[rev-vdW-DF2] uncovered GaN(10-10), band of the antisymmetric C-H stretch of CH3 bonded to N (mixed with the symmetric C-H stretch of CH3 bonded to N; the 3rd highest in wavenumber of 3 such; one mode per cell) at the reacting site after the step Hf(NMe2)4 → Hf(NMe2)3* + NMe2*, A_cell = 1.0 nm² (remark: not checked against measurements; the product may have lower forms): infrared intensity (per cell, field normal to the surface) = 0.1 km/mol